Calculated properties

AgAl<sub>3</sub>, (111) slab, about 9 Å thick by DFT-PBEsol → WF 4.1 eV
GaInSe<sub>2</sub> (space group P4/mmm, #123), iodine atom occupying a selenium lattice site (next to 2 Ga and 4 In), 1 in 16 by DFT (LDA) → near-Fermi-level density of states (DOS, window half-width ≈ 0.4 eV) 0.420 states/eV per atom